Computed values

formula, symmetry, system, method, remark, ΔE_rxn per atom removed (overall reaction) [eV]
HfF4 (100) surface, -, "reaction Hf* + 4 F* + 2 pyridine(g) → Hf vacancy + HfF4(py)2(g) (py = pyridine) at a top Hf atom (originally bonded to 6 F), surface area of 1.52 nm² per cell", ωB97M-V//r2SCAN+rVV10, not checked against measurements, 1.40
LaF3(0001), -, "reaction La* + 3 F* + 3 Zn(C2H5)2(g) → La vacancy + La(C2H5)3(g) + 3 ZnF(C2H5)(g) at a top La atom (originally bonded to 9 F), 1.33 nm² cell", HSE06-D3(BJ)//r2SCAN+rVV10, r2SCAN+rVV10 missed its lab check on which materials etch, 10.26
"fluorinated α-Al2O3(0001), θ(F) = 10.2 nm⁻²", -, "reaction Al* + 3 F* + 3 Sn(acac)2(g) → Al vacancy + Al(acac)3(g) + 3 SnF(acac)(g) at a top Al atom (originally bonded to 3 F and 3 O), 1.37 nm² cell of a rebuilt version of the surface", r2SCAN+rVV10, "this method missed its lab check on which materials etch; the starting site has a lower form; the surface has many rebuilt forms, and lower ones may exist", 2.83
Ga2O3(s), C2/m, etch reaction 1/2 Ga2O3(s) + 3 HCl(g) + 2 pyridine(g) → GaCl3(py)2(g) + 1.5 H2O(g) (py = pyridine), ωB97M-V//r2SCAN+rVV10, only r2SCAN+rVV10 has a lab check's verdict, -2.06
"chlorinated monoclinic HfO2(-111), with 9.2 Cl per nm²", -, "reaction Hf* + 4 Cl* + CH3SH(g) → Hf vacancy + HfCl3(SCH3)(g) + HCl(g) at a top Hf atom (originally bonded to 4 O and 3 Cl), 1.31 nm² cell", ωB97M-V//r2SCAN+rVV10, r2SCAN+rVV10 missed its lab check on which materials etch; includes the strain of a crowded layer; may include a rearrangement of the surface, 2.47
YF3 (010) surface, -, "reaction Y* + 3 F* + Ga(NMe2)3(g) → Y vacancy + YF2(NMe2)(g) + GaF(NMe2)2(g) at a top Y atom (originally bonded to 8 F), surface area of 1.66 nm² per cell", RPBE//r2SCAN+rVV10, r2SCAN+rVV10 missed its lab check on which materials etch, 4.00
LiF(s), Fm-3m, etch reaction LiF(s) + HBr(g) → LiBr(g) + HF(g), rev-vdW-DF2//r2SCAN+rVV10, only r2SCAN+rVV10 has a lab check's verdict, 2.35
bulk MgCl2, R-3m, etch reaction MgCl2(s) + Hacnac(g) → MgCl(acnac)(g) + HCl(g) (acnac = 4-iminopent-2-en-2-olate), ωB97M-V//r2SCAN+rVV10, only r2SCAN+rVV10 has a lab check's verdict, 2.24